* orthorhombic Mn3As in Cmcm, #63: DFT (r2SCAN) density 7.03 g/cm3, decomposition energy (negative if stable) 157 meV/atom, E_coh 3.26 eV per atom, DOS(EF) 0.53 per eV per atom
* hexagonal ScNb3O6 in P6_322, #182: DFT (r2SCAN) heat of formation -2.95 eV per atom
* rhombohedral hafnium(IV) nitride in R-3, #148: DFT (PBE) density 7.88 g/cm3, decomposition energy (negative if stable) 416 meV/atom, E_coh 6.93 eV per atom [experimental value: Hf3N4 (cubic (c-Hf3N4), I-43d): density 13.06 g/cm³]
* tetragonal Ba6MnHg2Ge in P4/nmm, #129: DFT (r2SCAN) density 5.18 g/cm3, decomposition energy (negative if stable) 40 meV/atom, E_coh 2.44 eV per atom, DOS(EF) 0.69 per eV per atom